Simulation summary

Cr-Pt-Zn compound Cr2Pt9Zn [P4/mmm, no. 123] by r²SCAN (remark: metallic, and in good metals electrons carry most of the heat) => K/G 2.60, longitudinal speed of sound 4.46 km s⁻¹, shear-wave speed c_s 2.25 km s⁻¹, average sound velocity 2.52 km s⁻¹, Debye temperature (Θ_D) 306 K, lower limit of lattice thermal conductivity 0.83 W/mK
Sr2Al2Ge2P [C2/m, no. 12] by r²SCAN (remark: metallic, and in good metals electrons carry most of the heat) => K/G 1.85, longitudinal speed of sound 4.64 km s⁻¹, shear-wave speed c_s 2.60 km s⁻¹, average sound velocity 2.90 km s⁻¹, Debye temperature (Θ_D) 298 K, lower limit of lattice thermal conductivity 0.65 W/mK
RhPtAl [Pnma] by r²SCAN (remark: metallic, and in good metals electrons carry most of the heat) => K/G 2.58, longitudinal speed of sound 5.18 km s⁻¹, shear-wave speed c_s 2.62 km s⁻¹, average sound velocity 2.93 km s⁻¹, Debye temperature (Θ_D) 362 K, lower limit of lattice thermal conductivity 1.0 W/mK
Hf4AlGeC2 [P-6m2] by r²SCAN (remark: metallic, and in good metals electrons carry most of the heat) => K/G 1.39, longitudinal speed of sound 5.29 km s⁻¹, shear-wave speed c_s 3.21 km s⁻¹, average sound velocity 3.55 km s⁻¹, Debye temperature (Θ_D) 417 K, lower limit of lattice thermal conductivity 1.0 W/mK